ωB97X-D3(BJ) predicts that the entrance complex for the ScCl$_{2}$ + SiH$_{3}$Cl abstraction channel of the gas-phase ScCl$_{3}$ + SiH$_{3}$ reaction (spin multiplicity 2) has a relative entropy at 298 K and 1 bar (vs. separated reactants) of -106.6 J/(mol K), a r_Sc–Si (extra reactant–reactant bond) of 2.87 Å, a MBO(Sc–Si) for the additional bond between reactants 1 and 2 of 0.41, a net charge of the first reactant fragment from Hirshfeld population analysis of -0.21 e and a sum of atomic spin populations over the first reactant of 0.35.
ωB97X-D3(BJ) gives the TaCl5·(CH3)2NNH2 adduct preceding gas-phase protolysis to Ta(CH3N(CH3)NH)Cl4 and HCl (singlet) a relative entropy at 298 K and 1 bar (vs. separated reactants) of -172.9 J/(mol K) and a net charge of the first reactant fragment from Hirshfeld population analysis of -0.24 e.
ωB97X-D3(BJ) predicts that the reactant complex of the gas-phase reaction Hf(CH3)2Cp2 + Si(OH)2(OSiH3)2 → Hf(OSi(OH)(OSiH3)2)(CH3)2Cp + CpH (singlet; second reactant: a molecular model of a geminal silanol; surface modeled: silica) has a relative entropy at 298 K and 1 bar (vs. separated reactants) of -191.0 J/(mol K) and a net charge of the first reactant fragment from Hirshfeld population analysis of 0.04 e.
ωB97X-D3(BJ) predicts that the reactant complex of the gas-phase reaction HfI4 + cyclo[OSiH2OSiH2] → Hf(OSiH2OSiH2I)I3 (singlet; second reactant: a molecular model of a siloxane ring of two Si; surface modeled: silica) has a relative entropy at 298 K and 1 bar (vs. separated reactants) of -154.2 J/(mol K), a r_I–Si (extra reactant–reactant bond) of 3.36 Å, a MBO(I–Si) for the additional bond between reactants 1 and 2 of 0.14 and a net charge of the first reactant fragment from Hirshfeld population analysis of -0.06 e.
ωB97X-D3(BJ) predicts that the reactant complex of the gas-phase reaction Zr(N(CH3)2)4 + Si(OH)(NH2)3 → Zr(OSi(NH2)3)(N(CH3)2)3 + HN(CH3)2 (singlet; second reactant: a molecular model of a silanol on nitride; surface modeled: silicon nitride) has a relative entropy at 298 K and 1 bar (vs. separated reactants) of -212.0 J/(mol K), a r_Zr–N (extra reactant–reactant bond) of 2.53 Å, a MBO(Zr–N) for the additional bond between reactants 1 and 2 of 0.32 and a net charge of the first reactant fragment from Hirshfeld population analysis of -0.07 e.
ωB97X-D3(BJ) gives the gas-phase PtF$_{6}$ + AlH$_{3}$ ligand-exchange product complex before dissociation into PtHF$_{5}$ and AlH$_{2}$F (total spin 1) a relative entropy at 298 K and 1 bar (vs. separated reactants) of -112.7 J/(mol K), a F–Al bond length for the shorter additional bond between the two reactants of 1.75 Å, a MBO(F–Al) for the shorter additional inter-reactant bond of 0.79, a F···Al separation in the longer of the additional bonds joining the reactants of 1.92 Å, a F–Al Mayer bond order (longer extra bond linking the reactants) of 0.49 and a net charge of the first reactant fragment from Hirshfeld population analysis of -0.48 e.
ωB97X-D3(BJ) gives an intermediate of the gas-phase oxidative addition Ni(CO)3 + SiH2Cl2 → Ni(SiH2Cl)Cl(CO)3 (singlet, with both the old and the new bonds, off the path) a relative entropy at 298 K and 1 bar (vs. separated reactants) of -165.1 J/(mol K) and a net charge of the first reactant fragment from Hirshfeld population analysis of 0.22 e.
ωB97X-D3(BJ) (ωB97X-V for some structures) gives an intermediate species in the vapor-phase ligand exchange of MoOCl$_{4}$ with AlH$_{3}$ producing MoH(O)Cl$_{3}$ and AlH$_{2}$Cl (singlet, both breaking and forming bonds present) a relative entropy at 298 K and 1 bar (vs. separated reactants) of -129.9 J/(mol K).
ωB97X-D3(BJ) gives an intermediate of the gas-phase reaction HCl + Si(NH2)4 → NH3 + SiCl(NH2)3 (singlet, whose only reacting bonds are the old Si-N and the new H-N; second reactant: a molecular model of an amino group; surface modeled: silicon nitride) a relative entropy at 298 K and 1 bar (vs. separated reactants) of -131.3 J/(mol K) and a net charge of the first reactant fragment from Hirshfeld population analysis of -0.41 e.
ωB97X-D3(BJ) gives the reactant complex of the gas-phase abstraction Ru(CH2CHCHCH2)(PhEt) + CH3 → Ru(cyclo[C(CHCH3)CHCHCHCHCH])(CH2CHCHCH2) + CH4 (doublet; PhEt: ethylbenzene) a relative entropy at 298 K and 1 bar (vs. separated reactants) of -108.9 J/(mol K), a net charge of the first reactant fragment from Hirshfeld population analysis of 0.01 e and a sum of atomic spin populations over the first reactant of 0.03.
ωB97X-D3(BJ) predicts that the reactant complex of the gas-phase abstraction Ru(EtCp)2 + CH3 → Ru(cyclo[C(CH2CH2)CHCHCHCH])(EtCp) + CH4 (spin multiplicity 2) has a relative entropy at 298 K and 1 bar (vs. separated reactants) of -102.2 J/(mol K), a net charge of the first reactant fragment from Hirshfeld population analysis of 0.00 e and a sum of atomic spin populations over the first reactant of 0.02.
ωB97X-D3(BJ) predicts that the reactant complex of the gas-phase protolysis Ir(Me-amd)(CO)2 + N2H4 → Ir(NH2NH)(CO)2 + HMe-amd (singlet; HMe-amd: N,N'-dimethylacetamidine, Me-amd: N,N'-dimethylacetamidinate) has a relative entropy at 298 K and 1 bar (vs. separated reactants) of -154.9 J/(mol K) and a net charge of the first reactant fragment from Hirshfeld population analysis of -0.01 e.
ωB97X-D3(BJ) gives the product complex of the gas-phase ligand exchange MoO2Cl2 + Al(N(CH3)2)3 → MoO2(N(CH3)2)Cl + Al(N(CH3)2)2Cl (calculated as a singlet) a relative entropy at 298 K and 1 bar (vs. separated reactants) of -196.1 J/(mol K), a r_Mo–N (extra reactant–reactant bond) of 2.23 Å, a MBO(Mo–N) for the additional bond between reactants 1 and 2 of 0.52, a r_O–Al (extra reactant–reactant bond) of 1.80 Å, a MBO(O–Al) for the additional bond between reactants 1 and 2 of 0.81 and a net charge of the first reactant fragment from Hirshfeld population analysis of -0.31 e.
ωB97X-D3(BJ) predicts that the entrance complex for the YCl$_{2}$ + SiH$_{3}$Cl abstraction channel of the gas-phase YCl$_{3}$ + SiH$_{3}$ reaction (spin multiplicity 2) has a relative entropy at 298 K and 1 bar (vs. separated reactants) of -115.8 J/(mol K), a r_Y–Si (extra reactant–reactant bond) of 3.05 Å, a MBO(Y–Si) for the additional bond between reactants 1 and 2 of 0.35, a net charge of the first reactant fragment from Hirshfeld population analysis of -0.17 e and a sum of atomic spin populations over the first reactant of 0.32.
ωB97X-D3(BJ) gives the gas-phase InCl$_{3}$ + AlH$_{3}$ ligand-exchange product complex before dissociation into InHCl$_{2}$ and AlH$_{2}$Cl (calculated as a singlet) a relative entropy at 298 K and 1 bar (vs. separated reactants) of -134.3 J/(mol K), a r_In–Al (extra reactant–reactant bond) of 2.95 Å, a MBO(In–Al) for the additional bond between reactants 1 and 2 of 0.20, a r_In–H (extra reactant–reactant bond) of 1.87 Å, a MBO(In–H) for the additional bond between reactants 1 and 2 of 0.45 and a r_Cl–Al (extra reactant–reactant bond) of 2.24 Å.
ωB97X-D3(BJ) predicts that an intermediate of the gas-phase ligand exchange Ir(acac)(CO)2 + BCl3 → IrCl(CO)2 + BCl2OC(CH3)(CHC(CH3)(O)) (singlet, with both the old and the new bonds; acac: acetylacetonate) has a relative entropy at 298 K and 1 bar (vs. separated reactants) of -163.2 J/(mol K) and a net charge of the first reactant fragment from Hirshfeld population analysis of 0.23 e.
ωB97X-D3(BJ) predicts that the reactant complex of the gas-phase reaction MoH2Cp2 + Si(OH)2(OSiH3)2 → MoH(OSi(OH)(OSiH3)2)Cp2 + H2 (singlet; second reactant: a molecular model of a geminal silanol; surface modeled: silica) has a relative entropy at 298 K and 1 bar (vs. separated reactants) of -185.4 J/(mol K) and a net charge of the first reactant fragment from Hirshfeld population analysis of 0.15 e.
ωB97X-D3(BJ) gives the product complex of the gas-phase ligand exchange AlH(CH3)2 + SiH2I2 → Al(CH3)2I + SiH3I (singlet) a relative entropy at 298 K and 1 bar (vs. separated reactants) of -158.8 J/(mol K), a r_Al–I (extra reactant–reactant bond) of 2.84 Å, a MBO(Al–I) for the additional bond between reactants 1 and 2 of 0.36 and a net charge of the first reactant fragment from Hirshfeld population analysis of -0.06 e.
ωB97X-D3(BJ) predicts that the reactant complex of the gas-phase reaction CH3CH2OH + cyclo[OSiH2OSiH2] → CH3CH2OSiH2OSiH2OH (singlet; second reactant: a molecular model of a siloxane ring of two Si; surface modeled: silica) has a relative entropy at 298 K and 1 bar (vs. separated reactants) of -143.0 J/(mol K) and a net charge of the first reactant fragment from Hirshfeld population analysis of 0.18 e.
ωB97X-D3(BJ) predicts that the MoOBr$_{2}$···Si(O)(OSiH$_{3}$)$_{3}$ product complex formed from MoO$_{2}$Br$_{2}$ and Si(OSiH$_{3}$)$_{3}$ in the gas phase (doublet; second reactant: a molecular model of an E′ centre, which is a threefold Si with an unpaired electron; surface modeled: silica) has a relative entropy at 298 K and 1 bar (vs. separated reactants) of -221.4 J/(mol K), a r_Mo–O (extra reactant–reactant bond) of 2.19 Å, a MBO(Mo–O) for the additional bond between reactants 1 and 2 of 0.30, a net charge of the first reactant fragment from Hirshfeld population analysis of -0.28 e and a sum of atomic spin populations over the first reactant of 0.98.
ωB97X-D3(BJ) predicts that the gas-phase NbBr$_{5}$ + AlI$_{3}$ ligand-exchange product complex before dissociation into NbBr$_{4}$I and AlBrI$_{2}$ (calculated as a singlet) has a relative entropy at 298 K and 1 bar (vs. separated reactants) of -181.6 J/(mol K), a r_Br–Al (extra reactant–reactant bond) of 2.38 Å, a MBO(Br–Al) for the additional bond between reactants 1 and 2 of 0.71 and a net charge of the first reactant fragment from Hirshfeld population analysis of 0.16 e.
ωB97X-D3(BJ) predicts that the product complex for the gas-phase abstraction reaction TiCl$_{4}$ + SiH$_{3}$ → TiCl$_{3}$ + SiH$_{3}$Cl (spin multiplicity 2) has a relative entropy at 298 K and 1 bar (vs. separated reactants) of -118.2 J/(mol K), a net charge of the first reactant fragment from Hirshfeld population analysis of -0.23 e and a sum of atomic spin populations over the first reactant of 0.99.
ωB97X-D3(BJ) gives the complex formed between MoOCl$_{4}$ and Si(CH$_{3}$)(OSiH$_{3}$)$_{3}$ in the gas phase before they react to yield MoO(CH$_{3}$)Cl$_{3}$ and SiCl(OSiH$_{3}$)$_{3}$ (singlet; second reactant: a molecular model of a methyl; surface modeled: a low-k organosilicate) a relative entropy at 298 K and 1 bar (vs. separated reactants) of -197.3 J/(mol K), a r_Mo–O (extra reactant–reactant bond) of 2.55 Å, a MBO(Mo–O) for the additional bond between reactants 1 and 2 of 0.16 and a net charge of the first reactant fragment from Hirshfeld population analysis of 0.08 e.
ωB97X-D3(BJ) gives the product complex of the gas-phase reaction Si(CH3)3(N(CH3)2) + Si(O)(OSiH3)3 → Si(CH3)3(N(CH2)(CH3)) + Si(OH)(OSiH3)3 (doublet; second reactant: a molecular model of a non-bridging oxygen, which is an Si-O radical; surface modeled: silica) a relative entropy at 298 K and 1 bar (vs. separated reactants) of -207.6 J/(mol K), a net charge of the first reactant fragment from Hirshfeld population analysis of 0.27 e and a sum of atomic spin populations over the first reactant of 0.96.